With r2SCAN+rVV10, we obtain for a Cl atom (in Cl3Si; bonded to Si, and to Cu of the surface) of reacted SiCl4 (split into Cl3Si (on Cu and O) and Cl (on Cu)) on bare Cu2O(111) surface (adsorbed at a surface density of 0.81 × 10¹⁴ per cm²) (remark: another termination may be more stable; the surface is metastable, as it has a lower form; includes a rearrangement of the slab; other products may be lower) an internuclear distance of the chlorine-silicon bond of 2.12 Å, a Cl–Cu bond length to the surface of 2.24 Å and a height above the topmost non-hydrogen atom of the adsorbate-free surface of 1.5 Å.